## clean GaAs(001)-c(4×4)β, strained by −3.0% in its plane, neutral Zn atom on Ga's site, 1.20 nm² cell
HSE06-D3(BJ)//r2SCAN+rVV10 results
remark: r2SCAN+rVV10 missed its lab check; its electronic state is in doubt
E_seg (atomic layer 9 → 3, negative = favorable): -0.02 eV
segregation energy from the ninth to the fifth atomic layer (negative if favourable): -0.01 eV
segregation energy E(atomic layer 7) − E(atomic layer 9): -0.02 eV